Crystal	System	Functional	Remark	Shortest bond length Hf-O [Å]	Longest bond length Hf-O [Å]	Bond length Hf-F (to the adsorbate) [Å]
hydroxylated monoclinic HfO2(-111), with 2.3 terminal OH and 2.3 bridging OH per nm²	surface Hf atom (bonded to 6 O, and to F of the adsorbate; 1.6 Å below the adsorbate-free surface's top heavy atom) beside reacted CF2 (split into CHF (with H from the slab, on O) and F (on Hf)), coverage 0.76 per nm²	r2SCAN+rVV10	other products may be lower	2.06	2.64	1.99